Simulation summary

With r2SCAN+rVV10 with HSE06 band edges, we obtain for W₅Si₃(110) [I4/mcm]/TiO₂(100) [P4₂/mnm] (remark: this method failed a lab check: a barrier's change between two metals on one substrate) an Ec − EF at the interface of 0.45 eV and an EF − Ev at the interface of 2.92 eV. Calculations on the Cr(110)–monolayer GaS interface with r2SCAN+rVV10 with HSE06 band edges (remark: this method failed a lab check: a barrier's change between two contacts, against spectra) yield an Ec − EF at the interface of 0.876 eV and an EF − Ev at the interface of 2.398 eV. Calculations on the interface between LuB₂ and Cd₂SeTe(110) with r2SCAN with HSE06 band edges (remark: this method failed its lab check) yield an Ec − EF at the interface of -0.10 eV and an EF − Ev at the interface of 1.20 eV. Calculations on amorphous Hf0.8Al0.2O1.16N0.5 on GaN with r2SCAN with hybrid band edges (remark: a learned potential made the glass; this method failed a lab check: barrier for electrons) yield a CBM of Hf₀.₈Al₀.₂O₁.₁₆N₀.₅ relative to GaN of 0.999 eV. With r2SCAN with HSE06 band edges, we obtain for CuAl2 on Ga2AsSb(001) (remark: this method failed its lab check) an Ec − EF at the interface of 0.07 eV and an EF − Ev at the interface of 0.34 eV. Calculations on Th(110) [Fm3̄m]/InGaSb₂(112) [P4̄m2] [zincblende (110)] with r2SCAN+rVV10 with HSE06 band edges (remark: this method failed a lab check: a barrier's change between two metals on one substrate) yield an Ec − EF at the interface of -0.03 eV and an EF − Ev at the interface of 0.14 eV. Calculations on Ir(111) bonded to corundum-structured Al₂O₃(0001) with r2SCAN+rVV10 with HSE06 band edges yield an Ec − EF at the interface of 6.07 eV. With r2SCAN with HSE06 band edges, we obtain for ZrSi2 on GaP(001) (remark: this method failed a lab check: a barrier's change between two contacts on one III–V crystal; this method failed a lab check: a barrier's change between two nitrides or other such compounds on Si or Ge) an Ec − EF at the interface of 1.13 eV and an EF − Ev at the interface of 1.10 eV. With r2SCAN with HSE06 band edges, we obtain for the interface between NiSi and Si(110), with Ca segregated at the interface (remark: this method failed its lab check) an Ec − EF at the interface of 0.36 eV and an EF − Ev at the interface of 0.75 eV. With r2SCAN with HSE06 band edges, we obtain for the interface between V₃Si and InAlP₂(110) (remark: this method failed a lab check: a barrier's change between two contacts on one III–V crystal; this method failed a lab check: a barrier's change between two nitrides or other such compounds on Si or Ge) an Ec − EF at the interface of 0.87 eV and an EF − Ev at the interface of 1.36 eV. With r2SCAN with HSE06 band edges, we obtain for the interface between ScNiSi and AlN(0001̄) (remark: this method failed its lab check) an Ec − EF at the interface of 1.58 eV and an EF − Ev at the interface of 4.03 eV. Calculations on P63/mmc Cr2AlC(10-10) on F-43m ZnSe(110) with r2SCAN+rVV10 with HSE06 band edges (remark: this method failed a lab check: a barrier's change between two metals on one substrate) yield an Ec − EF at the interface of 0.50 eV and an EF − Ev at the interface of 1.84 eV.